## gaseous AlMe2(SMe), name: (methanethiolato)dimethylaluminium
binary-encounter-Bethe (BEB) theory on Hartree-Fock orbitals with an ωB97M-V threshold results
remark: this method missed its lab check
maximum total EI cross section: 15.7 Å²

## (101) face of α-cristobalite SiO2 carrying 4.9 F per nm² and then 4.9 added HF per nm², recoil ejection of HF from the surface, kick along the outward normal to the group HF as a whole, which has no covalent bonds to the surface and whose F lies 1.21 Å below the highest atom, 1.63 nm² cell at 0 K
r2SCAN results
remark: not checked against measurements
neutral HF removal energy at frozen geometry: 1.10 eV